First-principles data

## diamond cubic silicon, Cu_i center, charge 0, spin 1/2, about Td symmetry, nucleus: Si with 4 Si at 2.36 to 2.39 Å and 1 Cu at 2.42 Å, 2.42 Å from the atom with the most spin, mean of 4 alike
r2SCAN on HSE06 geometries results
remark: probably depends on the cell's size
spin-up minus spin-down electron count in the atom's Voronoi cell: 0.017 electrons